Relaxed structures from a DFT study of Mg at the coincidence interface of Ir(111) with O-terminated α-quartz SiO2(0001)

They can include metastable forms and reference structures, such as a clean host or a free molecule. Learned potentials proposed many of the starting structures, and made any amorphous part.

A periodic cell (Ir77MgO48Si20), relaxed in r2SCAN with the first 25 atoms held:
146
Lattice="9.5154 2.3545 0 -6.7967 7.0634 0 0.8996 0.0481 23.8872" pbc="T T T"
Ir -0.681 1.996 0.01
Ir 1.991 2.03 0.013
Ir 4.711 2.02 0.024
Ir 7.373 2.006 0.012
Ir -2.09 4.313 0.049
Ir -0.788 6.667 0.036
Ir 4.712 6.738 0.035
Ir 0.621 4.396 0.058
Si 3.661 5.939 20.969
Si 1.976 1.242 21.064
Si 6.921 3.018 21.11
Si -1.114 5.531 21.125
O 3.867 4.544 21.793
O -5.101 6.904 21.824
O 6.925 4.425 21.892
O 2.847 6.952 21.947
O -1.066 4.178 21.991
O 1.692 2.418 22.22
O -1.355 6.789 22.16
O 6.952 1.861 22.285
Ir 4.201 4.455 23.779
Ir -5.232 6.776 23.821
Ir 6.935 4.45 23.862
Ir -2.529 6.747 23.866
Ir 2.864 6.812 23.873
Ir 3.328 1.26 2.137
Ir 4.678 3.615 2.119
Ir 7.414 3.616 2.118
Ir -4.821 5.974 2.138
Ir 0.623 5.971 2.127
Ir 1.98 8.327 2.116
Ir 0.618 1.242 2.193
Ir -0.741 3.601 2.207
Ir 1.991 3.611 2.188
Ir -2.114 5.937 2.209
Ir 6.033 5.947 2.173
Ir 3.32 5.963 2.157
Ir -0.746 8.313 2.225
Ir 1.956 0.458 4.371
Ir -2.119 2.816 4.36
Ir 0.601 2.812 4.415
Ir 3.322 2.813 4.372
Ir 6.039 2.813 4.394
Ir 8.759 2.818 4.366
Ir -3.478 5.185 4.388
Ir -0.757 5.181 4.394
Ir 1.98 5.172 4.394
Ir 4.677 5.165 4.385
Ir -2.114 7.533 4.403
Ir 0.609 7.525 4.369
Ir 3.319 7.521 4.393
Ir -0.76 2.044 6.623
Ir 1.966 2.043 6.616
Ir 4.678 2.048 6.616
Ir 7.387 2.045 6.618
Ir -2.123 4.386 6.609
Ir 0.599 4.4 6.604
Ir 3.315 4.396 6.613
Ir 6.032 4.391 6.591
Ir -6.204 6.749 6.593
Ir 1.948 6.747 6.612
Ir 4.676 6.748 6.613
Ir -3.471 6.75 6.62
Ir -0.755 6.755 6.597
Ir 0.59 1.282 8.78
Ir -0.798 3.604 8.835
Ir 4.676 3.58 8.84
Ir -4.86 5.989 8.764
Ir -2.141 5.992 8.839
Ir 0.578 5.973 8.829
Ir 6.026 5.954 8.782
Ir 1.907 8.309 8.837
Ir 3.309 1.278 8.888
Ir 1.922 3.614 8.879
Ir 7.362 3.58 8.855
Ir 3.296 5.932 8.854
Ir -0.791 8.345 8.884
Ir 8.78 2.798 10.937
Ir 4.696 5.167 10.918
Ir 3.323 7.52 10.934
Ir 1.884 0.533 10.977
Ir -2.177 2.898 10.96
Ir 0.489 2.862 11.014
Ir 3.306 2.851 11.001
Ir -3.522 5.237 10.951
Ir -0.829 5.205 10.95
Ir 1.941 5.203 10.992
Ir -2.154 7.563 11.025
Ir 0.575 7.561 11.012
Mg 6.63 2.988 12.61
O 0.44 0.23 12.69
O 4.97 7.452 12.736
O 6.095 5.047 12.804
O 1.981 5.292 12.927
O -0.054 2.807 12.974
O 3.322 2.882 12.977
O -2.162 7.637 13.013
O 0.646 7.635 13.039
Si -0.068 1.392 13.731
Si 1.053 6.265 13.823
Si 5.61 6.351 13.753
Si 4.187 1.865 13.861
O 5.566 2.701 14.303
O 7.956 3.214 14.276
O -0.244 5.427 14.314
O -2.738 4.743 14.579
O 4.496 5.794 14.767
O 0.837 1.497 15.024
O 1.965 6.599 15.127
O 3.507 1.463 15.248
Si 6.776 2.904 15.406
Si -1.392 5.133 15.394
Si 3.257 5.897 15.796
Si 2.095 1.162 15.942
O 6.824 1.578 16.302
O -1.125 3.839 16.342
O 6.65 4.199 16.345
O 2.927 4.405 16.332
O -4.766 6.665 16.302
O -1.447 6.42 16.392
O 3.631 6.812 17.068
O 1.94 2.103 17.23
Si -2.027 2.888 17.291
Si -0.639 7.511 17.286
Si 4.024 8.289 17.547
Si 2.449 3.577 17.643
O 2.758 9.156 18.04
O 0.606 6.871 18.1
O 6.425 6.062 18.181
O -1.042 2.091 18.259
O -1.72 8.175 18.29
O 1.235 4.352 18.37
O 3.698 3.349 18.635
O -4.437 5.89 18.753
Si 9.196 3.276 19.082
Si 1.227 5.783 19.132
Si 4.447 2.132 19.389
Si -3.514 4.728 19.372
O 2.76 6.003 19.609
O 0.965 1.516 19.84
O -2.203 5.45 19.952
O 8.204 2.699 20.201
O 5.64 2.823 20.191
O 3.464 1.378 20.431
O 0.323 5.775 20.451
O 5.167 6.375 20.545

A periodic cell (Ir78MgO48Si20), relaxed in r2SCAN with the first 25 atoms held:
147
Lattice="9.5154 2.3545 0 -6.7967 7.0634 0 0.8996 0.0481 23.8872" pbc="T T T"
Ir -0.681 1.996 0.01
Ir 1.991 2.03 0.013
Ir 4.711 2.02 0.024
Ir 7.373 2.006 0.012
Ir -2.09 4.313 0.049
Ir -0.788 6.667 0.036
Ir 4.712 6.738 0.035
Ir 0.621 4.396 0.058
Si 3.661 5.939 20.969
Si 1.976 1.242 21.064
Si 6.921 3.018 21.11
Si -1.114 5.531 21.125
O 3.867 4.544 21.793
O -5.101 6.904 21.824
O 6.925 4.425 21.892
O 2.847 6.952 21.947
O -1.066 4.178 21.991
O 1.692 2.418 22.22
O -1.355 6.789 22.16
O 6.952 1.861 22.285
Ir 4.201 4.455 23.779
Ir -5.232 6.776 23.821
Ir 6.935 4.45 23.862
Ir -2.529 6.747 23.866
Ir 2.864 6.812 23.873
Ir 3.326 1.26 2.137
Ir 4.673 3.617 2.11
Ir 7.412 3.607 2.118
Ir -4.823 5.971 2.135
Ir 0.614 5.974 2.13
Ir 1.98 8.322 2.115
Ir 0.616 1.236 2.19
Ir -0.745 3.59 2.201
Ir 1.992 3.61 2.181
Ir -2.119 5.932 2.208
Ir 6.032 5.943 2.17
Ir 3.319 5.96 2.153
Ir -0.755 8.31 2.225
Ir 1.949 0.451 4.371
Ir -2.127 2.811 4.364
Ir 0.604 2.81 4.397
Ir 3.315 2.803 4.368
Ir 6.031 2.807 4.386
Ir 8.752 2.814 4.36
Ir -3.486 5.176 4.384
Ir -0.765 5.162 4.38
Ir 1.958 5.167 4.385
Ir 4.665 5.156 4.38
Ir -2.119 7.522 4.406
Ir 0.598 7.519 4.371
Ir 3.312 7.51 4.393
Ir -0.787 2.029 6.62
Ir 1.946 2.036 6.619
Ir 4.661 2.043 6.611
Ir 7.372 2.04 6.612
Ir -2.14 4.372 6.604
Ir 0.579 4.386 6.609
Ir 3.304 4.381 6.612
Ir 6.011 4.386 6.579
Ir -6.219 6.738 6.58
Ir -3.494 6.742 6.61
Ir -0.771 6.748 6.601
Ir 1.945 6.734 6.61
Ir 4.667 6.735 6.604
Ir 0.573 1.248 8.768
Ir -0.778 3.6 8.828
Ir 4.637 3.591 8.806
Ir -4.874 5.956 8.769
Ir -2.163 5.972 8.81
Ir 0.57 5.969 8.807
Ir 6.014 5.969 8.811
Ir 1.903 8.312 8.787
Ir 3.284 1.246 8.883
Ir 1.93 3.595 8.868
Ir 7.379 3.632 8.854
Ir 3.262 5.955 8.852
Ir -0.798 8.297 8.857
Ir 1.882 0.462 10.936
Ir 8.696 2.818 10.944
Ir -3.539 5.196 10.942
Ir -0.813 5.187 10.903
Ir 4.647 5.17 10.945
Ir 3.269 7.496 10.931
Ir 0.54 2.774 11.013
Ir 3.319 2.838 11.033
Ir 6.03 2.869 10.961
Ir 1.908 5.17 11.019
Ir -2.126 7.543 11.042
Ir 0.568 7.527 11.038
Ir -2.198 2.855 11.109
O 3.15 9.285 12.563
O -4.014 5.366 12.835
O 3.471 2.91 13.006
O 1.524 5.016 13.008
O 0.747 7.586 13.049
O -2.048 7.664 13.01
O 0.459 2.381 13.101
O -2.259 3.405 13.311
Mg -0.356 4.043 13.378
Si 0.299 0.934 13.809
Si 4.546 2.001 13.81
Si -3.432 4.36 13.943
Si 1.136 6.303 13.913
O 5.914 2.846 14.124
O 4.832 5.929 14.623
O 8.462 3.1 14.655
O -0.183 5.569 14.67
O 1.539 0.74 14.798
O 2.254 6.619 15.009
O -2.772 5.321 15.089
O 3.989 1.644 15.293
Si 6.999 2.944 15.327
Si 3.663 6.228 15.703
Si -1.343 5.352 15.813
Si 2.519 1.403 15.886
O 6.904 1.609 16.246
O 6.743 4.202 16.333
O -1.124 3.87 16.411
O 1.933 2.797 16.465
O 3.467 4.923 16.616
O 4.046 7.507 16.583
O -1.217 6.469 16.913
O -4.186 7.417 17.091
Si -2.074 2.918 17.328
Si 2.532 3.921 17.469
Si -0.459 7.778 17.464
Si -5.266 6.346 17.619
O 9.624 2.341 17.939
O 1.244 4.693 18.085
O 6.334 6.134 18.14
O 5.2 1.409 18.339
O 0.807 7.281 18.343
O -1.124 2.235 18.417
O 3.438 3.29 18.645
O -4.621 5.832 18.986
Si 9.168 3.368 19.099
Si 1.264 5.942 19.124
Si 4.39 2.258 19.437
Si -3.555 4.717 19.426
O 2.811 5.997 19.594
O 0.955 1.567 19.858
O -2.227 5.445 19.967
O 8.176 2.678 20.161
O 5.558 2.976 20.268
O 3.472 1.384 20.448
O 0.313 5.734 20.398
O 5.207 6.301 20.613

A periodic cell (Ir77MgO48Si20), relaxed in r2SCAN with the first 25 atoms held:
146
Lattice="9.5154 2.3545 0 -6.7967 7.0634 0 0.8996 0.0481 23.8872" pbc="T T T"
Ir -0.681 1.996 0.01
Ir 1.991 2.03 0.013
Ir 4.711 2.02 0.024
Ir 7.373 2.006 0.012
Ir -2.09 4.313 0.049
Ir -0.788 6.667 0.036
Ir 4.712 6.738 0.035
Ir 0.621 4.396 0.058
Si 3.661 5.939 20.969
Si 1.976 1.242 21.064
Si 6.921 3.018 21.11
Si -1.114 5.531 21.125
O 3.867 4.544 21.793
O -5.101 6.904 21.824
O 6.925 4.425 21.892
O 2.847 6.952 21.947
O -1.066 4.178 21.991
O 1.692 2.418 22.22
O -1.355 6.789 22.16
O 6.952 1.861 22.285
Ir 4.201 4.455 23.779
Ir -5.232 6.776 23.821
Ir 6.935 4.45 23.862
Ir -2.529 6.747 23.866
Ir 2.864 6.812 23.873
Ir 3.332 1.266 2.138
Ir 4.682 3.615 2.121
Ir 7.415 3.609 2.122
Ir -4.821 5.973 2.144
Ir 0.62 5.975 2.131
Ir 1.979 8.322 2.119
Ir 0.62 1.237 2.193
Ir -0.742 3.591 2.201
Ir 1.998 3.611 2.186
Ir -2.113 5.938 2.205
Ir 6.035 5.944 2.174
Ir 3.323 5.964 2.158
Ir -0.755 8.311 2.231
Ir 1.955 0.457 4.373
Ir -2.119 2.817 4.371
Ir 0.609 2.814 4.405
Ir 3.32 2.821 4.388
Ir 6.046 2.808 4.405
Ir 8.761 2.821 4.368
Ir -3.479 5.179 4.388
Ir -0.758 5.165 4.383
Ir 1.964 5.174 4.385
Ir 4.673 5.164 4.382
Ir -2.124 7.518 4.416
Ir 0.605 7.523 4.371
Ir 3.317 7.518 4.406
Ir -0.773 2.041 6.635
Ir 1.954 2.03 6.622
Ir 4.673 2.047 6.613
Ir 7.38 2.045 6.616
Ir -2.128 4.388 6.611
Ir 0.591 4.395 6.615
Ir 3.311 4.383 6.615
Ir 6.017 4.401 6.592
Ir -6.209 6.742 6.603
Ir -3.473 6.75 6.623
Ir 1.946 6.744 6.619
Ir -0.759 6.761 6.597
Ir 4.667 6.751 6.617
Ir 0.589 1.254 8.801
Ir 4.646 3.601 8.821
Ir 7.389 3.629 8.841
Ir -4.892 5.96 8.815
Ir -2.139 5.972 8.848
Ir 0.599 5.978 8.843
Ir 3.283 5.997 8.834
Ir 6.015 5.988 8.801
Ir 1.96 8.312 8.823
Ir 3.296 1.254 8.888
Ir -0.778 3.6 8.864
Ir 1.929 3.597 8.883
Ir -0.78 8.294 8.864
Ir 8.717 2.853 10.925
Ir -3.53 5.206 10.921
Ir 4.677 5.159 10.896
Ir 1.912 0.483 10.952
Ir 3.332 2.846 11.026
Ir 6.058 2.85 10.955
Ir -0.807 5.193 10.971
Ir 1.945 5.185 10.958
Ir 0.577 7.541 11.014
Ir 0.535 2.83 11.065
Ir -2.199 2.862 11.1
Ir -2.126 7.532 11.062
Mg 3.05 7.436 12.477
O 3.165 9.421 12.584
O 4.994 7.159 12.692
O 2.281 5.412 12.908
O 0.37 2.606 13.045
O 3.53 2.922 12.988
O 1.013 7.545 13.043
O -1.998 7.671 13.035
O 6.902 5.366 13.102
Si 0.282 1.177 13.775
Si 4.588 2.015 13.821
Si 5.92 6.411 13.842
Si 1.198 6.149 13.884
O 5.981 2.81 14.12
O -0.126 5.353 14.301
O 1.575 0.899 14.679
O 8.502 3.182 14.663
O -2.743 5.155 14.684
O 4.744 5.799 14.783
O 2.143 6.514 15.149
O 4.002 1.727 15.304
Si 7.04 3.003 15.337
Si -1.305 5.267 15.426
Si 2.521 1.444 15.85
Si 3.577 6.172 15.841
O 6.955 1.731 16.334
O 6.744 4.296 16.28
O -1.139 3.962 16.36
O -1.192 6.557 16.373
O 1.908 2.79 16.49
O 3.989 7.517 16.592
O 3.396 4.939 16.831
O -4.202 7.384 16.986
Si -2.053 2.997 17.281
Si -0.473 7.666 17.302
Si 2.513 3.818 17.576
Si -5.279 6.365 17.608
O 9.626 2.373 17.946
O 6.335 6.169 18.117
O 0.769 7.037 18.141
O 1.225 4.463 18.308
O -1.103 2.286 18.363
O -1.588 8.189 18.35
O 3.516 3.111 18.609
O -4.6 5.874 18.968
Si 9.171 3.427 19.082
Si 1.247 5.856 19.13
Si 4.447 2.08 19.412
Si -3.556 4.734 19.406
O 2.795 5.995 19.599
O 0.971 1.597 19.852
O -2.217 5.433 19.962
O 8.192 2.739 20.16
O 5.592 2.863 20.224
O 0.312 5.805 20.43
O 3.487 1.307 20.471
O 5.197 6.312 20.587

A slab (Ir77MgO48Si20), relaxed in r2SCAN with the first 25 atoms held:
146
Lattice="9.5154 2.3545 0 -6.7967 7.0634 0 0 0 35.48" pbc="T T F"
Si 3.661 5.939 15.06
Si 1.976 1.242 15.155
Si 6.921 3.018 15.202
Si -1.114 5.531 15.216
O 3.867 4.544 15.885
O -5.101 6.904 15.916
O 6.925 4.425 15.984
O 2.847 6.952 16.038
O -1.066 4.178 16.082
O 1.692 2.418 16.311
O -1.355 6.789 16.251
O 6.952 1.861 16.377
Ir 4.201 4.455 17.87
Ir -5.232 6.776 17.913
Ir 0.219 2.044 17.989
Ir 2.89 2.078 17.992
Ir 5.61 2.068 18.002
Ir 8.272 2.054 17.991
Ir -3.903 4.432 18.013
Ir -1.19 4.361 18.028
Ir 1.52 4.444 18.036
Ir 6.935 4.45 17.953
Ir -2.529 6.747 17.958
Ir 0.112 6.715 18.015
Ir 2.864 6.812 17.964
O -1.04 1.631 6.498
O 3.728 2.911 6.499
O -4.232 4.858 6.525
O 0.682 6.345 6.506
O -1.4 2.829 7.511
O -4.856 6.006 7.457
O 0.127 7.463 7.522
O 3.144 3.931 7.601
Si -0.588 1.525 8.049
Si 4.141 2.724 8.053
Si -3.881 4.877 8.106
Si 0.962 6.187 8.092
O 0.942 1.607 8.487
O 5.607 3.058 8.576
O -2.448 5.325 8.644
O 2.395 6.424 8.742
O 3.526 1.543 8.961
O 0.172 5.122 9.004
O 8.184 2.908 9.091
O 4.988 6.154 9.124
Si 2.058 1.339 9.615
Si 6.704 2.781 9.724
Si -1.278 5.021 9.709
Si 3.526 6.042 9.821
O -4.832 6.914 10.244
O -1.457 3.533 10.307
O -0.256 8.361 10.317
O 3.297 4.563 10.436
O 1.863 2.391 10.826
O 6.53 3.853 10.929
O -1.368 6.075 10.931
O 3.449 7.104 11.032
Si -2.21 2.787 11.528
Si -5.529 6.184 11.52
Si -0.684 7.405 11.542
Si 2.509 3.676 11.553
O -6.774 7.061 12.05
O 1.282 4.498 12.218
O -3.246 3.76 12.28
O 0.669 7.037 12.351
O -1.775 8.104 12.489
O -1.097 2.327 12.592
O 3.568 3.217 12.678
O -4.461 6.011 12.725
Si -0.341 1.055 13.212
Si 1.255 5.792 13.199
Si -3.582 4.846 13.436
Si 4.418 2.131 13.512
O 2.785 5.935 13.696
O 1.009 1.567 13.915
O -2.246 5.497 14.062
O 8.232 2.719 14.317
O 5.637 2.868 14.254
O 0.323 5.649 14.5
O 3.489 1.396 14.611
O 5.119 6.504 14.637
Ir -1.187 1.298 20.097
Ir 4.238 1.306 20.115
Ir 5.586 3.659 20.106
Ir -3.91 6.012 20.121
Ir 1.523 6.014 20.111
Ir 4.23 6.013 20.139
Ir 2.894 8.373 20.094
Ir 1.533 1.281 20.173
Ir -2.57 3.627 20.157
Ir 0.167 3.636 20.181
Ir 2.901 3.655 20.162
Ir -1.207 5.98 20.188
Ir 0.158 8.354 20.213
Ir -1.2 2.847 22.349
Ir 0.164 0.499 22.352
Ir 1.529 2.85 22.389
Ir 4.24 2.85 22.352
Ir 6.961 2.848 22.38
Ir -2.552 5.208 22.381
Ir 0.163 5.202 22.364
Ir 2.888 5.21 22.362
Ir 5.59 5.196 22.382
Ir -3.918 7.554 22.357
Ir -1.191 7.564 22.39
Ir 1.526 7.557 22.353
Ir 4.24 7.561 22.389
Ir 0.167 2.07 24.6
Ir 2.879 2.068 24.607
Ir 5.597 2.069 24.606
Ir 8.321 2.073 24.598
Ir -3.917 4.42 24.601
Ir -1.201 4.421 24.592
Ir 1.524 4.416 24.602
Ir 4.246 4.421 24.591
Ir 6.968 4.42 24.593
Ir -5.275 6.77 24.586
Ir -2.562 6.782 24.597
Ir 0.167 6.774 24.599
Ir 2.879 6.769 24.592
Ir -1.173 1.299 26.811
Ir 1.519 1.308 26.848
Ir 4.218 1.294 26.81
Ir -2.559 3.642 26.791
Ir 0.187 3.63 26.837
Ir 2.862 3.621 26.85
Ir 5.599 3.644 26.786
Ir -3.919 5.989 26.797
Ir -1.198 5.99 26.783
Ir 1.525 5.967 26.804
Ir 4.241 5.991 26.805
Ir 0.166 8.346 26.816
Ir 2.887 8.345 26.779
Ir 0.118 0.462 28.962
Ir -1.253 2.84 28.968
Ir 4.301 2.829 28.963
Ir 6.96 2.88 28.982
Ir -2.525 5.212 28.967
Ir 5.59 5.183 28.969
Ir 0.156 5.263 28.961
Ir 2.898 5.266 28.974
Ir -3.872 7.517 28.973
Ir -1.215 7.545 28.98
Ir 1.546 7.551 28.98
Ir 4.226 7.586 28.971
Mg 1.525 2.852 29.456

A slab (Ir77MgO48Si20), relaxed in r2SCAN with the first 25 atoms held:
146
Lattice="9.5154 2.3545 0 -6.7967 7.0634 0 0 0 35.48" pbc="T T F"
Si 3.661 5.939 15.06
Si 1.976 1.242 15.155
Si 6.921 3.018 15.202
Si -1.114 5.531 15.216
O 3.867 4.544 15.885
O -5.101 6.904 15.916
O 6.925 4.425 15.984
O 2.847 6.952 16.038
O -1.066 4.178 16.082
O 1.692 2.418 16.311
O -1.355 6.789 16.251
O 6.952 1.861 16.377
Ir 4.201 4.455 17.87
Ir -5.232 6.776 17.913
Ir 0.219 2.044 17.989
Ir 2.89 2.078 17.992
Ir 5.61 2.068 18.002
Ir 8.272 2.054 17.991
Ir -3.903 4.432 18.013
Ir -1.19 4.361 18.028
Ir 1.52 4.444 18.036
Ir 6.935 4.45 17.953
Ir -2.529 6.747 17.958
Ir 0.112 6.715 18.015
Ir 2.864 6.812 17.964
O -1.036 1.634 6.497
O 3.73 2.918 6.499
O -4.23 4.873 6.526
O 0.678 6.349 6.509
O -1.399 2.831 7.511
O -4.852 6.019 7.461
O 0.124 7.466 7.526
O 3.145 3.936 7.603
Si -0.587 1.527 8.049
Si 4.142 2.728 8.053
Si -3.88 4.887 8.107
Si 0.961 6.191 8.094
O 0.941 1.61 8.489
O 5.608 3.061 8.579
O -2.446 5.33 8.646
O 2.394 6.429 8.742
O 3.526 1.545 8.958
O 0.173 5.124 9.007
O 8.185 2.907 9.088
O 4.987 6.162 9.123
Si 2.06 1.342 9.615
Si 6.706 2.782 9.724
Si -1.277 5.023 9.711
Si 3.526 6.047 9.82
O -4.83 6.918 10.246
O -1.457 3.535 10.307
O -0.256 8.362 10.317
O 3.299 4.569 10.437
O 1.867 2.396 10.825
O 6.534 3.853 10.931
O -1.367 6.076 10.934
O 3.448 7.109 11.031
Si -2.21 2.789 11.529
Si -5.528 6.187 11.521
Si -0.684 7.407 11.543
Si 2.51 3.681 11.553
O -6.774 7.066 12.049
O 1.282 4.502 12.216
O -3.248 3.761 12.279
O 0.669 7.041 12.354
O -1.777 8.107 12.488
O -1.096 2.331 12.595
O 3.567 3.221 12.68
O -4.461 6.012 12.726
Si -0.341 1.058 13.212
Si 1.255 5.794 13.199
Si -3.583 4.847 13.436
Si 4.417 2.133 13.512
O 2.784 5.936 13.696
O 1.009 1.569 13.916
O -2.246 5.496 14.062
O 8.232 2.72 14.316
O 5.637 2.868 14.254
O 0.323 5.649 14.499
O 3.488 1.397 14.611
O 5.119 6.504 14.637
Ir -1.187 1.299 20.094
Ir 4.237 1.305 20.113
Ir 5.589 3.658 20.103
Ir -3.913 6.014 20.118
Ir 1.525 6.014 20.107
Ir 4.231 6.01 20.134
Ir 2.893 8.37 20.092
Ir 1.527 1.278 20.181
Ir -2.569 3.629 20.155
Ir 0.166 3.644 20.188
Ir 2.906 3.653 20.171
Ir -1.209 5.982 20.187
Ir 0.159 8.353 20.215
Ir 0.169 0.5 22.347
Ir 4.238 2.854 22.349
Ir -1.204 2.846 22.352
Ir 6.961 2.846 22.382
Ir 1.53 2.85 22.38
Ir -2.56 5.216 22.375
Ir 0.161 5.197 22.358
Ir 2.889 5.214 22.365
Ir 5.598 5.2 22.375
Ir -3.915 7.553 22.36
Ir -1.189 7.565 22.393
Ir 1.525 7.558 22.357
Ir 4.239 7.554 22.383
Ir 0.166 2.069 24.598
Ir 2.883 2.067 24.604
Ir 5.597 2.073 24.598
Ir 8.327 2.075 24.59
Ir -3.917 4.421 24.603
Ir -1.198 4.417 24.603
Ir 1.526 4.42 24.598
Ir 4.242 4.423 24.603
Ir 6.962 4.404 24.608
Ir -5.272 6.775 24.597
Ir -2.543 6.784 24.612
Ir 0.165 6.769 24.588
Ir 2.869 6.785 24.606
Ir -1.18 1.282 26.81
Ir 1.509 1.283 26.802
Ir 4.239 1.297 26.808
Ir -2.564 3.623 26.802
Ir 2.891 3.626 26.805
Ir 5.605 3.647 26.817
Ir 0.171 3.652 26.795
Ir -3.898 5.993 26.81
Ir -1.202 5.995 26.817
Ir 1.515 5.986 26.801
Ir 4.229 6.007 26.82
Mg 0.165 8.349 26.817
Ir 2.885 8.34 26.812
Ir 0.144 0.484 28.97
Ir 4.27 2.842 28.97
Ir 6.967 2.845 28.983
Ir -1.183 2.854 28.965
Ir 1.524 2.858 28.97
Ir -2.553 5.198 28.974
Ir 0.163 5.231 28.968
Ir 2.876 5.197 28.968
Ir 5.596 5.217 28.975
Ir -3.92 7.569 28.968
Ir -1.187 7.572 28.982
Ir 1.515 7.562 28.98
Ir 4.254 7.57 28.978
